Calculated properties

Compound & Symmetry & Case & Theory & Remark & Emission FWHM at 300 K for electron capture in charge state 0 [eV] \\
\hline
monoclinic BiYSe3 & P21/m, No. 11 & bismuth-on-selenium antisite defect, Wyckoff position 2e at (0.75, 0.25, -0.02) & r2SCAN+rVV10 with HSE06 band edges & further charges may be stable & 0.29 \\